First-principles data

1. aqueous Si(OCH3)2(CH2OC(O)(C(CH3)(=CH2)))-OCH3, initial state, bond at the dash not yet attacked: B3LYP-D4/C-PCM Si-O distance (bond to the leaving group) 1.630 Å
2. coincidence interface of C54 TiSi2(001) with Ru(0001), matched at 1:3 surface cells, rotated by 29.9°, Ru strained by 2% and 1.4%, with a the shortest axis and c the longest: RPBE (remark: the same calculation in r2SCAN missed its lab check; an idealized interface) work of adhesion 4.20 J/m²
3. low-density a-InGaZnO₄ model with ρ = 5.24 g·cm⁻³, O atom (neighbours Ga at 1.98 Å (which has 5 O), In at 2.19 Å (4 O), In at 2.21 Å (5 O), In at 2.23 Å (5 O); 2.47 Å from the defect) at an O vacancy holding two H (charge 0; as two H on metals; the missing O was bonded to 2 In and 1 Ga; nearest metals Ga at 1.8 Å, In at 2.3 Å, In at 2.4 Å, Ga at 3.2 Å and Ga at 3.4 Å): LAK ΔSCF on r²SCAN geometries (remark: not checked against measurements; a learned potential made the glass) core-level O 1s binding-energy shift (relative to its element's mean in the defect-free film) 0.38 eV
4. the reaction CH2OH* → CH2* + OH* on Ru(10-11): r²SCAN+rVV10//rev-vdW-DF2 (remark: not checked against measurements) reaction energy (each species adsorbed separately) -1.30 eV
5. a-SiO₂ (4.1 OH/nm²), reaction O-H* + Hf(OtBu)4 → O-Hf(OtBu)3* + tBuOH (Hf(OtBu)4 = tetrakis(tert-butoxo)hafnium) at a full inhibitor layer of bis(dimethylamino)dimethylsilane (bound by SiMe2(NMe2)2 + H* → SiC4H12N* + C2H7N; 2.1 per nm²), less one molecule per cell,, 1.45 nm² surface unit cell: optB88-vdW//r²SCAN+rVV10 (remark: not checked against measurements; crowded by its periodic images; one patch of a glass that a learned potential made; the reference layer relaxed to a lower form; the slab has a lower form) activation barrier (from the adsorbed state) 0.60 eV
6. an isolated pair of neutral Ga and Kr atoms, lowest electronic state found, spin-unrestricted: scalar-relativistic r²SCAN net number of unpaired spins (1.2 Å apart) 1, net number of unpaired spins (1.3 Å apart) 1, net number of unpaired spins (1.4 Å apart) 1, net number of unpaired spins (1.5 Å apart) 1, net number of unpaired spins (1.6 Å apart) 1, net number of unpaired spins (1.8 Å apart) 1
7. ZnO (zinc oxide), migration of the C interstitial, path: the lowest for long-range travel within one plane, charge +4: GGA-PBEsol (remark: a rival form or path lies close; not checked against measurements) lowest principal value of the saddle's elastic dipole less the ground state's orientation average (positive if it expands the crystal) -5.1 eV, middle principal value of the saddle's elastic dipole less the ground state's orientation average (positive if it expands the crystal) -2.2 eV, highest principal value of the saddle's elastic dipole less the ground state's orientation average (positive if it expands the crystal) 1.2 eV
8. a Ga dangling bond (backed by two As and one O) near the interface of Al2O3 on cation-terminated In0.5Ga0.5As(001), 0.3 Å into the In0.5Ga0.5As from interface 2, the lower cation-terminated (001) face of In0.5Ga0.5As against Al2O3: HSE (remark: one site in one model; shallow levels aren't counted) stable charge across the gap of In0.5Ga0.5As 1 e
9. pristine RuAl (110) facet, surface Ru atom (bonded to 6 Al and 4 Ru, and to Cl of the adsorbate; 0.1 Å above the adsorbate-free surface's top heavy atom) beside intact adsorbed SiH3Cl, adsorbed at an areal density of 1.00/nm²: PBEsol ΔSCF on r²SCAN+rVV10 geometries (remark: its lab check passed, but had no case like this; at best metastable, as a reacted form is lower) core-level Ru 3d5/2 binding-energy shift (relative to the substrate's own line) 0.07 eV
10. rutile tin dioxide (space group P4₂/mnm), Sn vacancy, charge -1, spin 1/2, about C1 symmetry, nucleus: Sn with 6 O at 2.01 to 2.39 Å, 2.39 Å from the atom with the most spin: r²SCAN on HSE06 geometries (remark: the state is in doubt; the isotropic part lacks core polarization) isotropic ¹¹⁹Sn hyperfine coupling a 142 MHz, axial ¹¹⁹Sn hyperfine coupling b (A∥ = a + 2b) 0.92 MHz
11. Al₂O₃ (amorphous, 7.2 surface F per nm²), surface Al atom (bonded to 4 O and F, and to O of the adsorbate; 1.9 Å below the adsorbate-free surface's top heavy atom) beside intact adsorbed N2O, adsorbed at an areal density of 0.90/nm²: PBEsol ΔSCF on r²SCAN+rVV10 geometries (remark: its lab check passed, but had no case like this; one small patch, and a learned potential made the glass; the surface is metastable, as it has a lower form; its calibration, in a metal, may not carry over) core-level Al 2p3/2 binding energy (from the vacuum level of the adsorbate-free surface, calibrated to one measured line) 81.74 eV
12. vacancy-compensated ZrO₂:Sr (space group Pca21, 6.25 at.% Sr on a cation basis, 3.12% of O sites empty, dopants filling neighboring cation planes ⊥ c in turn), Zr₃₀Sr₂O₆₂ supercell, cell shape and volume relaxed to zero stress: HSE (remark: not checked against measurements) calculated band gap (counting any defect levels) 5.19 eV
13. zinc blende Al₀.₈₃Sc₀.₁₇N doped with 4.17% La on the cation sites, relaxed lattice parameters and positions (zero stress), one Al₃₈Sc₈La₂N₄₈ SQS, no configurational averaging: r²SCAN+rVV10 mean Bader charge of Al 2.48 e, mean Bader charge of Sc 1.86 e, mean Bader charge of La 1.78 e, mean Bader charge of N -2.35 e
14. clean silicon (100) surface with p(2×2) dimer buckling, band of the symmetric Si-C stretch of CH3 bonded to Si (one mode per cell) at the reacting site after the step SiMe3(NMe2) → SiMe3* + NMe2*, 1.2 nm² supercell: GGA-PBEsol (remark: the product may have lower forms) harmonic wavenumber 610 cm-1
15. Al₃Sc (scandium trialuminide) (space group Pm3̄m), rhodium impurity atoms dissolved, rich conditions defined by equilibrium with the elemental solids or by vacancy formation energies falling to zero, other intermetallic or compound phases disregarded: RPBE on r²SCAN geometries (remark: the same calculation in r2SCAN missed its lab check) equilibrium activation energy of diffusion by Al vacancies, from its most stable site (Al-rich) 2.91 eV, equilibrium activation energy of diffusion by Al vacancies, from its most stable site (Sc-rich) 2.33 eV
16. antipolar o-Hf₀.₅Zr₀.₅O₂ (Pbca) containing 3.12% La and 3.12% Y on a cation basis plus compensating V_O on 1.56% of the O sublattice, relaxed lattice parameters and positions (zero stress), one Hf₁₅Zr₁₅LaYO₆₃ SQS, no configurational averaging: r²SCAN (remark: not checked against measurements) energy relative to the polar Pca21 phase -11.5 meV per formula unit